{"compound": "orthorhombic AuAgS", "space_group": "Ima2, orthorhombic", "system": "P1 configuration, 50% heteroatomic pairs", "method": "HSE06+D3", "remark": "doubtful: the cells may differ in a second way, such as a distortion that only some of them made, so their differences needn't come from the stated change", "energy relative to the P21/m ordering [meV atom⁻¹]": 26.19}
{"compound": "monoclinic SbSeCl", "space_group": "Pm, monoclinic", "method": "RPA@r2SCAN", "remark": "doubtful: it includes the strain energy of another functional's geometry", "energy relative to the P21/m ordering [meV atom⁻¹]": 136.6}